Computed values

crystal & space group & case & method & remark & result \\
\hline
gaseous YCl2(SH) & - & name: dichloro(sulfanyl)yttrium & binary-encounter-Bethe (BEB) theory on Hartree-Fock orbitals with an ωB97M-V threshold & not checked against measurements; Hartree-Fock's electronic state may differ from DFT's & total electron ionization cross section at 12 eV 0.464 Å²; total electron ionization cross section at 15 eV 2.47 Å²; total electron ionization cross section at 20 eV 6.19 Å²; total electron ionization cross section at 30 eV 10.5 Å²; total electron ionization cross section at 50 eV 13.6 Å²; total electron ionization cross section at 70 eV 14.0 Å² \\
scandium monosilicide (ScSi) & Cmcm, No. 63 & - & PBEsol + defect scattering theory & not checked against measurements; this defect holds the excess only above a site fraction of about 3e-03 at 400 °C & dilute-limit residual resistivity increase per at.% of excess Sc, off-stoichiometry accommodated by Sc antisites on the Si sublattice 76.7 μΩ·cm \\
amorphous ternary oxide containing indium and gallium in a mole ratio of 3 to 1 & - & hydroxyl's O at an O vacancy holding two H (charge +2) & LAK ΔSCF on r2SCAN geometries & a learned potential made the glass; some sites include a lasting rearrangement of the glass & O 1s XPS BE shift variability between sites (1 SD, n = 4) 0.49 eV \\
an interstitial O2 molecule in amorphous InGaZnO4 (cooled at 3 K/ps) & - & at a site beside a void where it rests at charge 0 as a triplet O2 molecule, with O bonded to no metal, and O bonded to no metal & HSE06 (relaxed in HSE06) & a learned potential made the glass; not checked against measurements, and a related check on crystals missed; one site in one model; includes a lasting rearrangement of the glass & (-2/0) defect level below the bottom of the conduction band 0.28 eV; (-1/0) defect level below the bottom of the conduction band 0.41 eV; (-2/-1) defect level below the bottom of the conduction band 0.16 eV \\
aqueous Si-C bond breaking with water as the reactant (Si(OH)$_3$-CH$_2$SiH$_3$ cluster for SiC or SiCO) & - & pure water, 2 explicit water molecules added, direct reaction, no adduct formed & ωB97M-V/SMD//B3LYP-D4 & this method missed its lab check & electronic energy of the reactant complex relative to the isolated reactants -44.7 kJ mol⁻¹; electronic energy of the transition state relative to the separated reactants (Si-O forms, Si-C breaks and H transfer) 140.0 kJ/mol; E$_{el}$(product complex) − E$_{el}$(separated reactants) -117.9 kJ mol⁻¹ \\
non-crystalline In–Ga–Zn oxide with [In]:[Ga]:[Zn] = 2:1:2 & - & In atom (with a share of the trapped electrons; neighbours O at 2.02, 2.11, 2.12 and 2.19 Å; nearest metal Zn at 2.96 Å; 2.21 Å from the defect) at an O vacancy holding one H (charge -1; as H on metal; the missing O was bonded to 3 In and 1 Ga; nearest metals Ga at 1.6 Å, In at 2.2 Å, In at 2.4 Å, In at 2.5 Å and Ga at 3.4 Å) & HSE06 on r2SCAN geometries & such values missed their lab check, which had only other elements; a learned potential made the glass; the structure isn't a minimum in HSE06; it may ionize in a larger cell; metals trap two of the electrons, and in HSE06 such forms are almost never as stable as charge +1; the sign means little, as η is near 1 & ¹¹⁵In quadrupolar coupling constant C_Q -269 MHz; asymmetry parameter η of the electric field gradient tensor 0.92 \\
a-SiO$_2$ surface, OH coverage 4.1 nm⁻² & - & reaction O-H* + O-SiH2I* → (O)2SiH2* + HI (later ligand exchange; following O-H* + SiH2I2 → O-SiH2I* + HI; the grafted Si is bonded to one O of the surface), 1.45 nm² surface cell & r2SCAN+rVV10 & one patch of a glass that a learned potential made & lower bound on the imaginary frequency of the transition state 27 cm-1 \\
Ta solute at the Σ13 (31-40)/[0001] symmetrical tilt grain boundary of hcp Ru & - & Γ = 1/0.83 atoms/nm² & RPBE & only its sign in r2SCAN was checked against measurements; the host has moments that may be an artifact & Rice-Wang embrittlement energy per solute atom, signed negative for embrittlers and positive for cohesion enhancers, solute not redistributed after cleavage 0.58 eV \\